HSE gives the (Hᵢ + As_Si) complex in α-quartz silica (charge +1, spin 1/2, about C1 symmetry, nucleus: O with 1 Si at 1.65 Å and 1 As at 1.72 Å, 1.72 Å from the atom with the most spin) (remark: this charge is never the stable one) a p contribution to the site's PAW-sphere spin magnetisation of 0.033 electrons.
HSE gives V_O in ferroelectric orthorhombic hafnia (charge +1, spin 1/2, on the O site with 3 Hf at a mean 2.10 Å, about C1 symmetry, nucleus: O with 3 Hf at 2.05 to 2.14 Å, 3.24 Å from the atom with the most spin, mean of 2 alike) (remark: the electron may be partly the host's own) a p contribution to the site's PAW-sphere spin magnetisation of 0.016 electrons.
HSE predicts that Zn_Al in corundum (aluminum oxide) (charge 0, spin 1/2, about C1 symmetry, nucleus: O with 3 Al at 1.83 to 1.92 Å and 1 Zn at 1.94 Å, 2.71 Å from the atom with the most spin) has a p contribution to the site's PAW-sphere spin magnetisation of 0.058 electrons.
HSE predicts that Zn_Si in beta-silicon nitride (charge 0, spin 1, about Cs symmetry, nucleus: N with 3 Si at 1.73 to 1.76 Å, 2.84 Å from the atom with the most spin, mean of 2 alike) has a p contribution to the site's PAW-sphere spin magnetisation of 0.055 electrons.